First-principles data

RPBE//r2SCAN+rVV10 predicts that the reaction 1/2 I2(g) → I(surface) on clean p(2×2)-reconstructed Si(100) surface with asymmetric (buckled) dimers after uptake of 3.4 I atoms/nm² (cell area 1.18 nm²) (remark: r2SCAN+rVV10 missed its lab check on metals) has a ΔE$_r$ averaged over coverage from 0 to this value of -1.52 eV and an interval-averaged reaction energy (coverage from 1.7/nm² to the current coverage) of -1.49 eV.